bare Cu(111), surface Cu atom (bonded to 9 Cu, and to C of the adsorbate; 0.1 Å above the adsorbate-free surface's top heavy atom; one of 3 alike) beside intact adsorbed benzaldehyde, coverage 1.14 per nm² by RPBE ΔSCF on r2SCAN+rVV10 geometries (remark: its lab check passed, but had no case like this) => core-level Cu 2p3/2 binding energy (from the Fermi level, calibrated to one measured line) 932.88 eV, core-level Cu 2p3/2 binding-energy shift (relative to the substrate's own line) 0.07 eV